First-principles data

Co4AsP3S4 (Cm) | PET-MAD-S 1.6 (machine-learned potential) | atomic volume: 13.8 Å^3/atom
SnSi3C2Ge2 (Cm), at 3 GPa | PET-OMat-S (machine-learned potential) | atomic volume: 16.0 Å^3/atom